First-principles data

[DFT-HSE06] monoclinic Hf6FeNi (#12), neutral missing hafnium atom (VHf) (12-fold site), periodic cell with 32 atoms: density of states N(E) averaged over approximately EF ± 0.4 eV = 0.678 states/eV per atom
[DFT (LDA)] NbS2, substitutional bismuth impurity at the niobium site (BiNb) in a sheet, 1 of 12 replaced: density of states N(E) averaged over approximately EF ± 0.4 eV = 0.399 states/eV per atom
[DFT-r2SCAN] trigonal BaGaAl (#156), neutral barium self-interstitial (Ba_i), periodic cell with 54 atoms: density of states N(E) averaged over approximately EF ± 0.4 eV = 0.589 states/eV per atom
[DFT-HSE06] hexagonal Ba5InAl5 (#187), substitutional cadmium impurity at the aluminum site (CdAl) (4-fold site), 1 of 15 replaced (remark: doubtful: the cells may differ in a second way, such as a distortion that only some of them made, so their differences needn't come from the stated change): density of states N(E) averaged over approximately EF ± 0.4 eV = 0.534 states/eV per atom
[r2SCAN+D3(BJ)-ATM] orthorhombic V3SiC (#62), neutral missing silicon atom (Va_Si), periodic cell with 40 atoms: density of states N(E) averaged over approximately EF ± 0.4 eV = 0.621 states/eV per atom
[r2SCAN+rVV10] monoclinic Mg3Ni4P4 (#12), neutral boron at an interstitial site (B_i), periodic cell with 33 atoms: density of states N(E) averaged over approximately EF ± 0.4 eV = 0.369 states/eV per atom
[DFT-HSE06] trigonal SrCaPt8B2 (#162), neutral platinum-on-boron antisite (PtB), periodic cell with 36 atoms: density of states N(E) averaged over approximately EF ± 0.4 eV = 0.380 states/eV per atom
[DFT-PBEsol] corundum-type V2O3, substitutional lead impurity at the vanadium site (Pb_V), 1 of 16 replaced (remark: doubtful): density of states N(E) averaged over approximately EF ± 0.4 eV = 0.674 states/eV per atom, electron spin polarization in an energy window around EF = 35.43 %, total spin moment ms of the cell = 10.35 μ_B, maximum site-projected spin moment = 1.337 μ_B